{"formula": "Sr2TeCl2", "sg": "P-3m1, No. 164", "xc": "r2SCAN+rVV10", "electron effective mass mn* (density of states) [m₀]": 1.2, "Nc at room temperature [cm^-3]": 3.5e+19, "CB1–CB2 separation [eV]": 1.36, "mh [m₀]": 1.5, "density of states effective mass of holes [m₀]": 4.2, "valence band effective density of states Nv at room temperature [cm^-3]": 2.1e+20}
{"formula": "RbNaTeCl6", "sg": "P312", "xc": "r2SCAN+rVV10", "effective mass of electrons [m₀]": 2.10}